Calculated properties

crystal  space group  functional  result
Ti4Fe2Ga5  P2/m  r²SCAN  saturation magnetization 0.077 T; spin polarisation at the Fermi level 19 %
Ca(NH2SO3)2·4H2O  C2/c  r2SCAN+SOC  spin splitting of the valence band 0.00 meV; VB spin-splitting coefficient α 0.00 eV Å; spin splitting ΔCB 0.00 meV; CB spin-splitting coefficient α 0.00 eV Å
LaMg4In15  P4/mmm  r²SCAN  formation energy per atom -0.16 eV atom⁻¹
MgTaN2  I4_1/amd  r²SCAN  5d-projected electron count per Ta site in the occupied bands 3.1; band center ε_5d − EF of occupied Ta states -4.76 eV; 2p-projected electron count per N site in the occupied bands 4.5; band center ε_2p − EF of occupied N states -5.01 eV
SrAgScTe3  C2/m  r2SCAN+rVV10  formation energy per atom -1.26 eV atom⁻¹
Mg2Rh2Ge3  C2/m  r²SCAN  single-crystal elastic constant C44 66.5 GPa; single-crystal elastic constant C55 55.6 GPa; single-crystal elastic constant C66 38.5 GPa; single-crystal elastic constant C15 10.2 GPa; single-crystal elastic constant C25 -2.2 GPa; single-crystal elastic constant C35 32.4 GPa
BaOs2Si2  Fddd  r²SCAN  average interband contribution to Im(ε) in the 800–2500 nm range 18
Sc3MgZn8  P3m1  r²SCAN  modulus of rigidity 57.3 GPa; E 141 GPa; Poisson's ratio ν 0.23; mass per unit volume 5.76 g cm⁻³; bulk modulus 87.7 GPa; Ranganathan–Ostoja-Starzewski anisotropy index 0.10